First-principles data

| Crystal | Space group | System | Theory | Result |
|---|---|---|---|---|
| Pb2ZrNbO6 | P4/mmm | uniaxially strained by +1% along [001] | TPSS | average DOS within approximately ±0.2 eV of the Fermi level 0.338 states/eV per atom; strain energy per atom 1.078 meV/atom; σ_uniaxial (tensile > 0) 2.709 GPa |
| TaReSe4 | P-6m2 | at 0.5 gigapascals | PBE+D3(BJ) | change in cell volume -1.063 % |